Calculated properties

With HSE06 ΔSCF on r2SCAN geometries, we obtain for an O atom (neighbours Ga at 1.86 Å (which has 5 O), Ga at 1.87 Å (5 O), Ga at 1.94 Å (5 O); 2.64 Å from the defect) at an O vacancy (charge 0; the missing O was bonded to 1 In, 1 Ga and 1 Zn; nearest metals In at 2.3 Å, Zn at 2.3 Å, Ga at 2.6 Å, Ga at 2.6 Å and Zn at 3.2 Å) in In-Ga-Zn oxide (amorphous, 1:4:1 metal atomic ratio) (remark: not checked against measurements; a learned potential made the glass; it may ionize in a larger cell; includes a lasting rearrangement of the glass) a ΔEB(O 1s) with respect to the pristine-film O average of -0.76 eV. With r2SCAN ΔSCF, we obtain for an O atom (neighbours Ga at 1.84 Å (which has 4 O), Ga at 1.94 Å (6 O), Ga at 2.02 Å (6 O), Ga at 2.22 Å (5 O)) in amorphous-phase Ga2O3 (defect-free, melt-quenched sample 8) (remark: not checked against measurements; a learned potential made the glass) a ΔEB(O 1s) with respect to the pristine-film O average of -0.13 eV. Calculations on the Sn_Hf–Mg_Hf pair in baddeleyite-type HfO2 (charge -2, atom: O with 2 Hf at 2.09 to 2.21 Å, 1 Sn at 2.12 Å and 1 Mg at 2.28 Å, 2.1 Å from the defect) with HSE06 ΔSCF on r2SCAN geometries (remark: such values missed their lab check) yield an O 1s XPS chemical shift vs. the equivalent site in the defect-free crystal of -0.79 eV and a ΔEB(O 1s) relative to the perfect-crystal O site average of -0.53 eV. Calculations on an O atom (in C2CoNO3; bonded to C; one of 2 alike) of the adsorbed product of the step Co(CO)3(NO) → Co(CO)2(NO)* + CO on SiO2(101) (α-cristobalite, single SiOH: 4.9 nm⁻²) (0.61 nm⁻² coverage) with r2SCAN ΔSCF on r2SCAN+rVV10 geometries (remark: not checked against measurements; the product may have lower forms) yield a ΔBE(O 1s) vs. O bonded to C in Co(CO)3(NO)(g) of -1.00 eV, an initial-state component of the O 1s binding energy shift with respect to O bound to C in gaseous Co(CO)3(NO) of -0.36 eV and an O 1s core-level shift minus its initial-state part, relative to O bonded to C in gas-phase Co(CO)3(NO) of -0.64 eV. Calculations on the V_O–Zr_Y pair in cubic O3Y2 (charge -1, on the Y site with 6 O at 2.25 to 2.33 Å, atom: O with 3 Y at 2.25 to 2.28 Å and 1 Zr at 2.39 Å, 2.4 Å from the defect) with PBEsol ΔSCF on r2SCAN geometries (remark: such values missed their lab check; the ground state's spin is unsure) yield an O 1s core-level binding energy shift from the defect-free crystal of -0.31 eV. With LAK ΔSCF on r2SCAN geometries, we obtain for an O atom (neighbours Ga at 1.91 Å (which has 5 O), Ga at 1.93 Å (5 O), In at 2.31 Å (5 O), In at 2.50 Å (6 O); 2.71 Å from the defect) at interstitial H (charge -1; as H on metal; nearest metals In at 1.8 Å, In at 2.1 Å, Ga at 2.7 Å, In at 3.2 Å and Ga at 3.4 Å) in a-InGaO (In:Ga = 1:1) (remark: not checked against measurements; a learned potential made the glass; usually not the lowest form at this charge; includes a lasting rearrangement of the glass; without the cell's charged background, about 0.2 eV higher per unit of positive charge) a ΔEB(O 1s) with respect to the pristine-film O average of -0.07 eV. With HSE06 ΔSCF on r2SCAN+rVV10 geometries, we obtain for an O atom (bonded to C, and to Si of the surface) of intact adsorbed HCOOH on bare Si0.5Ge0.5(100), with buckled dimers (p(2×2)) (coverage 0.82 per nm²) (remark: not checked against measurements; one random arrangement of the alloy; less sure, as electrons probably drifted into a level that the hole pulls down) a ΔBE(O 1s) vs. O bonded to C in HCOOH(g) of -0.10 eV. Calculations on an O atom (bonded to 1 H at 1.01 Å, 1 Al at 1.88 Å and 2 Hf at 2.33 to 2.47 Å; bonded to the added H; 1.1 Å into the amorphous HfO2 from the interface) at interstitial H (charge +1; 0.7 Å into the amorphous HfO2 from the interface) in a stack of all-amorphous HfO2-on-Al2O3 stack with r2SCAN ΔSCF on HSE06 geometries (remark: atoms' shifts narrowly missed their lab check; one small model of the interface; includes a wider rearrangement of the stack) yield an O 1s core-level shift (CLS) referenced to the same atom in the defect-free cell of 1.56 eV. With r2SCAN ΔSCF on HSE06+D3(BJ) geometries, we obtain for an O atom (bonded to 3 Hf at 1.99 to 2.18 Å; 3.2 Å from the defect's centre; 6.3 Å into the amorphous HfO2 from the other interface) at an O vacancy (charge +2; 6.4 Å into the amorphous HfO2 from the interface) in a stack of a-HfO2/1L-WSe2 heterostructure (remark: atoms' shifts narrowly missed their lab check; one small model of the interface; includes a wider rearrangement of the stack; an unsure alignment; atoms move off their sites; the defect has rebonded away from its first site) an O 1s core-level shift with respect to the mean binding energy in the interior of a-HfO2 without the defect of 0.50 eV. Calculations on an O atom (bonded to 2 Al at 1.72 to 1.73 Å and 1 In at 2.24 Å; 2.9 Å from the defect's centre; 0.6 Å into the amorphous In3GaZn2O8 from the interface) at an O vacancy (charge 0; 1.2 Å into the amorphous Al2O3 from the interface) in a stack of amorphous Al2O3 on amorphous In3GaZn2O8 with r2SCAN ΔSCF on HSE06 geometries (remark: atoms' shifts narrowly missed their lab check; one small model of the interface) yield an O 1s core-level shift (CLS) referenced to the same atom in the defect-free cell of -0.19 eV. With RPBE ΔSCF on r2SCAN+rVV10 geometries, we obtain for an O atom (in NO2; bonded to N, and to Cu of the surface; one of 2 alike) of reacted HNO3 (split into NO2 (on Cu) and OH (on Cu)) on pristine Cu(111) (1.14 nm⁻² coverage) (remark: not checked against measurements; other products may be lower) an O 1s binding energy shift relative to O bonded to N in gas-phase HNO3 (work function of the adsorbate-free surface added) of -4.23 eV. With HSE06 ΔSCF, we obtain for an O atom (bonded to 2 Si at 1.61 to 1.63 Å with an angle of 152°; 3.2 Å from the defect's centre; 0.4 Å into the amorphous SiO2 from the interface) at a regular Si-Si bond with added H (charge +1; 0.1 Å into the Si from the interface) in a stack of Si(001)–SiO2 interface (remark: atoms' shifts narrowly missed their lab check; one small model of the interface; the passivant doesn't stay bonded at the defect; the named bond stays whole, and another breaks) an O 1s core-level shift (CLS) referenced to the same atom in the defect-free cell of 0.83 eV. With HSE06 ΔSCF on r2SCAN geometries, we obtain for an O atom (of a hydroxyl; neighbours Zn at 1.97 Å (which has 4 O), Zn at 2.19 Å (5 O); H at 0.976 Å; 0.98 Å from the defect) at interstitial H (charge -1; as a hydroxyl; nearest metals Zn at 2.4 Å, Zn at 2.5 Å, Zn at 2.5 Å, Zn at 2.5 Å and In at 3.1 Å) in a-InZnO (In:Zn = 1:2) (remark: a learned potential made the glass; it may ionize in a larger cell; metals trap two of the electrons, and in HSE06 such forms are almost never as stable as charge +1; includes a lasting rearrangement of the glass; without the cell's charged background, about 0.2 eV higher per unit of positive charge) a ΔEB(O 1s) with respect to the pristine-film O average of 0.52 eV. With r2SCAN ΔSCF, we obtain for the H_i–Si_La pair in hexagonal La2O3 (charge -2, atom: O with 3 La at 2.28 to 2.33 Å, 3.5 Å from the defect) (remark: such values missed their lab check) an O 1s XPS chemical shift vs. the equivalent site in the defect-free crystal of -0.61 eV, a ΔEB(O 1s) relative to the perfect-crystal O site average of -0.48 eV, an initial-state O 1s binding-energy shift with respect to the corresponding site in the pristine crystal of -0.52 eV and a screening contribution to the O 1s binding-energy shift with respect to the corresponding site in the pristine crystal of -0.09 eV. With HSE06 ΔSCF on r2SCAN geometries, we obtain for an O atom (neighbours Ga at 1.81 Å (which has 4 O), Ga at 1.87 Å (4 O), Zn at 1.92 Å (4 O); 2.65 Å from the defect) at an O vacancy (charge 0; the missing O was bonded to 1 In, 2 Ga and 1 Zn; nearest metals In at 1.6 Å, Ga at 1.7 Å, Ga at 2.3 Å, Zn at 2.8 Å and Ga at 3.4 Å) in In-Ga-Zn oxide (amorphous, 2:3:1 metal atomic ratio) (remark: not checked against measurements; a learned potential made the glass) a ΔEB(O 1s) with respect to the pristine-film O average of 0.64 eV. Calculations on an O atom (bonded to C, and to Pt of the surface; accepting an H bond from O) of intact adsorbed hexafluoroacetylacetone (enol) on bare Pt(111) (coverage 0.94 per nm²) with PBEsol ΔSCF on r2SCAN+rVV10 geometries (remark: not checked against measurements) yield a core-level O 1s binding-energy shift (relative to O bonded to C in gaseous Hhfac, after adding the adsorbate-free surface's work function) of -2.69 eV. With r2SCAN ΔSCF, we obtain for an O atom (of a hydroxyl; neighbours In at 2.14 Å (which has 5 O), In at 2.27 Å (6 O), In at 2.42 Å (6 O); H at 1.015 Å; 1.02 Å from the defect) at interstitial H (charge +1; as a hydroxyl; nearest metals In at 2.5 Å, In at 2.6 Å, In at 2.7 Å, In at 2.8 Å and In at 2.9 Å) in amorphous-phase In2O3 (remark: a learned potential made the glass; without the cell's charged background, about 0.2 eV higher per unit of positive charge) a ΔEB(O 1s) with respect to the pristine-film O average of 1.69 eV. Calculations on an O atom (neighbours In at 2.08 Å (which has 5 O), In at 2.09 Å (4 O), In at 2.18 Å (6 O); 2.61 Å from the defect) at an O vacancy (charge 0; the missing O was bonded to 3 In and 1 Zn; nearest metals In at 1.7 Å, Zn at 1.9 Å, In at 2.5 Å, In at 2.6 Å and In at 3.2 Å) in In-Ga-Zn oxide (amorphous, 2:1:3 metal atomic ratio) with r2SCAN ΔSCF (remark: not checked against measurements; a learned potential made the glass; includes a lasting rearrangement of the glass) yield a ΔEB(O 1s) with respect to the pristine-film O average of -1.12 eV. With r2SCAN ΔSCF, we obtain for an O atom (bonded to 2 Al at 1.66 to 1.70 Å with an angle of 145°; 4.0 Å into the amorphous Al2O3 from the electrode's outer plane) in a stack of amorphous Al2O3 between Pt(111) electrodes (remark: atoms' shifts narrowly missed their lab check; one small model of the interface; the shift's zero is unsure by a few tenths of an eV) a core-level shift (CLS) of O 1s from its mean binding energy in amorphous Al2O3 between 3 and 5.5 Å from the metal of -0.91 eV. Calculations on an O atom (bonded to H and C, and to Al of the surface) of intact adsorbed hexafluoroacetylacetone (enol) on pristine Al(111) (0.91 nm⁻² coverage) with r2SCAN ΔSCF on r2SCAN+rVV10 geometries (remark: not checked against measurements) yield a core-level O 1s binding-energy shift (relative to O bonded to H and C in gaseous Hhfac, after adding the adsorbate-free surface's work function) of -2.51 eV, an initial-state part of the O 1s shift (relative to O bonded to H and C in gaseous Hhfac, after adding the adsorbate-free surface's work function) of 0.00 eV and a final-state (screening) part of the O 1s shift (relative to O bonded to H and C in gaseous Hhfac, after adding the adsorbate-free surface's work function) of -2.51 eV. Calculations on the V_O–Zn_Cu pair in Cu2O (space group Pn-3m) (charge -1, atom: O with 3 Cu at 1.84 to 1.86 Å and 1 Zn at 2.01 Å, 2.0 Å from the defect) with r2SCAN ΔSCF (remark: such values missed their lab check; less sure, as charge may have moved towards the hole) yield an O 1s core-level binding energy shift from the defect-free crystal of -0.95 eV and a final-state term of the O 1s CLS (referenced to the defect-free bulk) of -0.27 eV. With HSE06 ΔSCF, we obtain for an O atom (bonded to 3 Al at 1.82 to 1.90 Å; 2.4 Å from the defect's centre; 3.5 Å into the amorphous Al2O3 from the interface) at an O vacancy (charge 0; 2.8 Å into the amorphous Al2O3 from the interface) in a stack of overlayer of Al2O3 on (001)-oriented In0.5Ga0.5As terminated by arsenic atoms (remark: atoms' shifts narrowly missed their lab check; one small model of the interface; the alloy is an ordered stand-in) an O 1s core-level shift (CLS) referenced to the same atom in the defect-free cell of -0.10 eV. With r2SCAN ΔSCF, we obtain for the H_i–Hf_Al pair in rhombohedral AlLaO3 (space group R-3c) (charge 0, atom: O with 1 Al at 1.85 Å, 1 Hf at 2.02 Å and 4 La at 2.55 to 3.00 Å, 2.0 Å from the defect) (remark: such values missed their lab check) an O 1s core-level binding energy shift from the defect-free crystal of 0.29 eV, an initial-state component of the oxygen 1s XPS chemical shift, referenced to the defect-free host of 0.40 eV and a final-state term of the O 1s CLS (referenced to the defect-free bulk) of -0.11 eV. Calculations on an O atom (in C4H10AlO; bonded to C and Al) of reacted AlMe2(OiPr) (split into C4H10AlClO (with Cl from the slab, with no bond to the surface) and CH3 (on Si)) on Si(111), with one Cl on each top Si atom (coverage 0.87 per nm²) with r2SCAN ΔSCF on r2SCAN+rVV10 geometries (remark: not checked against measurements; other products may be lower) yield an O 1s core-level shift with respect to O bound to C and Al in gaseous dimethylaluminum isopropoxide of -0.46 eV, an initial-state part of the O 1s shift (relative to O bonded to C and Al in gaseous AlMe2(OiPr)) of 0.63 eV and a final-state (screening) part of the O 1s shift (relative to O bonded to C and Al in gaseous AlMe2(OiPr)) of -1.09 eV.